Computed values

Formula & Space group & System & Method & Remark & Result \\
\hline
Si-N cleavage reaction in silicon nitride wet etching by aqueous H2PO4⁻ (model cluster Si(NHSiH3)(NH2)2-NHSiH3) & - & extra explicit waters: 3, etchant: 1 M, mechanism: associative & LC-ωPBE-D3(BJ)/SMD//B3LYP-D4 & this method missed its lab check & Gibbs free energy of TS3 (Si-N bond cleavage) relative to the separated reactants at 25 °C 1.1 kJ mol⁻¹; Gibbs energy ΔG of the post-reactive complex relative to the reactants at infinite separation (25 °C) -34.8 kJ mol⁻¹ \\
Mo(NH3)P(PF3)* → Mo(NH3)(PF3)* + P* on the Mo/N-terminated β-Mo2N(001) surface & - & - & r2SCAN+rVV10//rev-vdW-DF2 & the same calculation in rev-vdW-DF2 missed its lab check & activation energy (Ea) relative to the adsorbed reactant state 0.86 eV \\
a-InGaZnO (In:Ga:Zn = 1:3:6) & - & O atom (bonded to 1 In and 3 Zn; to 1 In and 2 Zn without the defect; 2.55 Å from the defect) at an O vacancy holding one H (charge -1; as H on metal; the missing O was bonded to 1 In, 1 Ga and 2 Zn; nearest metals Zn at 1.5 Å, Ga at 1.7 Å, Zn at 2.0 Å, In at 2.6 Å and Ga at 3.5 Å) & LAK on r2SCAN geometries & such values missed their lab check; a learned potential made the glass; metals trap two of the electrons, and in HSE06 such forms are almost never as stable as charge +1 & electric quadrupole coupling constant C_Q of the O-17 nucleus 4.20 MHz \\
single H dopant replacing a host atom 3.6 Å under the Cu(100) surface & - & H relaxed to one side of the vacancy, including the energy of vacancy formation & RPBE on rescaled rev-vdW-DF2 geometries & the same calculation in rev-vdW-DF2 missed its lab check on pure metals & substitutional energy of H in place of Cu (H from ½ H2 gas, Cu to bulk Cu) 1.31 eV; seg. energy (ref. like site at depth 5.4 Å, negative favors this site) 0.03 eV \\
AlN & - & Re_Al, charge +3, spin 1/2, about Cs symmetry, nucleus: Al with 4 N at 1.84 to 2.06 Å, 3.12 Å from the atom with the most spin, mean of 2 alike & r2SCAN on HSE06 geometries & the isotropic part lacks core polarization & isotropic ²⁷Al HFCC 7.62 MHz; ²⁷Al anisotropic hyperfine constant b (A∥ = a + 2b) 0.83 MHz \\
MgAl2O4 spinel & Fd-3m & Pd_i & r2SCAN meta-GGA & the spin is unsure; a lower state may be missing; the guest may have taken a host atom's site & number of unpaired spins in charge state +4 0.0 \\
Ge & - & nearest-neighbor F_i–V_Ge pair, charge -1, S = 1, close to Cs site symmetry, experimental lattice parameters & r2SCAN on HSE06 geometries & the ground state is unsure; probably depends on the cell's size & integrated spin density summed over all F sites 0.05 electrons; integrated spin density summed over all Ge sites 1.95 electrons \\
intermediate of hydrolytic Si-O bond cleavage by water in Si(OSiH3)(OH)2-OSiH3 (SiO2 cluster) in aqueous solution & - & no further explicit waters, etchant at 1 mol/L, associative path; at this point: adduct & ωB97M-V/SMD//B3LYP-D4 & - & Wiberg bond order (WBO) of the silicon–oxygen bond to the leaving group 0.59; q_IAO(central Si) 1.89 e; leaving O atom charge (IAO) -1.04 e \\
a-InGaZnO (In:Ga:Zn = 2:3:1) & - & O atom (bonded to 2 In and 1 Ga at 1.81 to 2.24 Å), pristine, quenched model 8 & r2SCAN with semicore states & such values missed their lab check; a learned potential made the glass & electric quadrupole coupling constant C_Q of the O-17 nucleus 5.30 MHz \\
cubic Y2O3 & Ia-3 & Sn_Y, Y site with 6 O ligands, mean bond length 2.28 Å, net spin moment 0 μB when the charge is -1 and 1 μB when it is -2 & r2SCAN meta-GGA & one charge is never the lowest (negative U); such energies were too low in their lab check & E_abs for electron photoemission to the conduction band from q = -2 (vertical) 1.41 eV \\
OH-terminated α-cristobalite SiO2(101) bearing 4.9 single Si–OH groups per square nanometer & - & Sb atom (in C6H18SbSi2Sn; bonded to 2 Si and Sn) of the adsorbed product of the step O-SnCl* + Sb(SiMe3)3 → O-Sn(Sb(SiMe3)2)* + SiMe3Cl (earlier: SnCl2 binds at O-H and loses Cl as HCl), surface coverage 0.61 nm⁻² & PBEsol ΔSCF on r2SCAN+rVV10 geometries & its lab check passed, but had no case like this; its calibration, in a metal, may not carry over; the product may have lower forms & Sb 3d5/2 BE (vs. E_vac of the adsorbate-free surface, one-point calibration to experiment) 532.69 eV \\
CC(C)O adsorbed on Ir(100) & - & - & rev-vdW-DF2 & - & d(C_ads–Ir_surf), shortest 1.94 Å; r(C–C) within the adsorbate 1.50 Å; d(C–O) in the adsorbate 1.20 Å \\
single added Ni atom in borophosphosilicate glass of composition B:P:Si = 3:2:14 & - & charge state q = -1, electron chemical potential at midgap, average over the cells' most stable sites & HSE06 on r2SCAN geometries & not checked against measurements; the glass is a bond-switching model & solution energy relative to an isolated Ni atom -0.04 eV \\
decomposition of surface-bound CH3OH to surface-bound CH2OH and H on Mo(110) with 7.1 coadsorbed CO per nm² & - & lateral cell area: 1.12 nm² & RPBE//rev-vdW-DF2 & not checked against measurements & reaction energy for separately adsorbed reactants and products 0.36 eV \\
HfZrO4 & P-1 & Cu on Zr's site, an ordered alloy & r2SCAN with HSE06 band edges & a further charge may be stable; this method missed its lab check & highest thermodynamically stable charge state 2 e \\
(44-81) twin in TaN (WC prototype) & - & - & DFT (PBEsol) & not checked against measurements; a lower structure may exist & separation energy 4.59 J/m² \\
amorphous indium zinc oxide with an atomic In:Zn ratio of 2:1 & - & O atom (neighbours Zn at 1.89 Å (which has 4 O), In at 2.16 Å (6 O), In at 2.21 Å (6 O)), defect-free quenched configuration #6, spectral broadening 1 eV, measured ZnO peak used as the energy calibration standard & r2SCAN with a full core hole & not checked against measurements; a learned potential made the glass & O K-edge XANES peak height (absolute cross section, peak 1 of 3) 1.07 Mb; O K-edge XAS peak cross-section (peak 2 of 3) 0.56 Mb; peak absorption cross section σ_peak at the oxygen K edge (3rd peak out of 3) 0.59 Mb \\
gaseous GaH2(NiPr2) & - & name: (diisopropylamido)dihydridogallium & binary-encounter-Bethe (BEB) theory on G0W0 levels//ωB97X-D3(BJ) & not checked against measurements & 10 eV total electron ionisation (EI) cross-section 0.297 Å²; 12 eV total electron ionisation (EI) cross-section 0.898 Å²; 15 eV total electron ionisation (EI) cross-section 3.26 Å²; 20 eV total electron ionisation (EI) cross-section 8.72 Å²; 30 eV total electron ionisation (EI) cross-section 16.5 Å²; 50 eV total electron ionisation (EI) cross-section 22.7 Å² \\
Cd-doped GaAlAs2 (P-4m2, 3.12% of Ga sites substituted, 3.4×10²⁰ cm⁻³) & - & ordered alloy, periodic dopants in charge state q = 0, undoped lattice parameters from r2SCAN, w/o SOC & LAK on r2SCAN geometries & not checked against measurements & dopant-induced energy shift of the lowest-lying state split from the valence-band edge -0.278 eV; lowest-sublevel spectral weight of the split valence band edge Ev 15 %; doping shift ΔEv of the second-lowest-energy component of the split VB edge 0.094 eV; share of the valence-band-edge spectral weight in the second-lowest split level 84 % \\
decomposition of surface-bound CH3OH to surface-bound CH3O and H on Rh(111) with 3.0 coadsorbed PF3 per nm² & - & lateral cell area: 1.01 nm² & r2SCAN+rVV10//rev-vdW-DF2 & the same calculation in rev-vdW-DF2 missed its lab check on clean surfaces' barriers; the slab's lower magnetic state isn't used & activation energy (Ea) relative to the adsorbed reactant state 0.95 eV; reverse Ea relative to isolated adsorbed products 1.16 eV; ETS(covered) − ETS(clean), both relative to the gas phase -0.03 eV \\
zircon (ZrSiO4) & - & nearest-neighbor P_Si–Al_Si pair, ground-state configuration in each charge state & r2SCAN meta-GGA & not checked against measurements & minimum principal component of the elastic dipole tensor for q = 0 (positive = expansive) 3.4 eV; middle principal value of the elastic dipole tensor Pij at q = 0 (positive = expands the crystal) 3.4 eV; highest principal component of the elastic dipole tensor, P_max (charge state 0, positive for expansion of the host) 6.1 eV \\
homogeneous gas-phase protolytic reaction between BBr3 and CH3C(O)OH producing BBr2OC(CH3)(O) and HBr & - & - & transition-state theory with Eckart tunneling on PW6B95-D3(BJ)//ωB97X-D3(BJ) & the same calculation in ωB97M-V missed its lab check on rates; overstated, as the saddle lies below the reactants & base-10 logarithm of the limiting high-pressure rate constant k∞ in cm³ molecule⁻¹ s⁻¹ at 100 °C -12.3; base-10 logarithm of the limiting high-pressure rate constant k∞ in cm³ molecule⁻¹ s⁻¹ at 200 °C -12.9; base-10 logarithm of the limiting high-pressure rate constant k∞ in cm³ molecule⁻¹ s⁻¹ at 300 °C -13.2; base-10 logarithm of the limiting high-pressure rate constant k∞ in cm³ molecule⁻¹ s⁻¹ at 400 °C -13.4 \\
A-La2O3 & - & nearest-neighbor Si_La–N_O pair, charge 0, at a 4-fold site of O, C1 but nearly Cs symmetry, local vibrational mode: the 5th highest of 5 & r2SCAN meta-GGA & may lie within the host's longitudinal optical band & normalized kinetic energy distribution (KED) weight in the mode for a neighboring O atom 1.70 Å away from the defect's Si 0.39; KE(defect N)/KE(mode) 0.12; KE(defect Si)/KE(mode) 0.09; fractional contribution to the mode's kinetic energy from the larger contributor of 2 oxygen atoms 1.68 Å from the defect's silicon 0.08; fraction of the mode's kinetic energy on an O atom 1.68 Å from the defect's Si (smaller fraction of 2 such atoms) 0.07 \\
a-InGaZnO (In:Ga:Zn = 3:2:1) & - & O atom (bonded to 2 In and 1 Ga; 3.41 Å from the defect) at an O vacancy (charge +2; the missing O was bonded to 1 In, 1 Ga and 1 Zn; nearest metals In at 2.2 Å, Ga at 2.5 Å, Zn at 2.7 Å, Zn at 2.7 Å and In at 3.5 Å) & r2SCAN meta-GGA & such values missed their lab check; a learned potential made the glass & electric quadrupole coupling constant C_Q of the O-17 nucleus 5.77 MHz; η (EFG) 0.43 \\